Computed values

PBEsol gives tetragonal Al5Ir4Ta [P4/mmm] a density of states N(E) averaged over approximately EF ± 0.2 eV of 0.242 states/eV per atom, a Hill shear modulus of 119.9 GPa, a modulus of elasticity (Hill average) of 304.9 GPa, a c11 of 398.4 GPa, a c12 of 132.8 GPa and a c13 of 159.0 GPa. HSE06 predicts that CuInGeS4 [I-4] (on the lattice of CuInSiS4) has a calculated lowest direct band-gap energy E_dir of 2.569 eV. PBEsol gives BaTa2O6 [P-31m] (+3% biaxial strain in the (11-20) plane, other dimensions held) a total energy per atom referenced to zero strain of 16.75 meV/atom and a mean in-plane stress σ∥ (positive = tensile) of 5.423 GPa. r2SCAN gives monoclinic Nb2Ta2CN [Pm] (lattice fixed to that of Ta2V2CN) a nearest-neighbor distance averaged over all atoms of 2.105 Å and a mean bond length between the Nb site and its 3 nearest neighbours of 2.116 Å.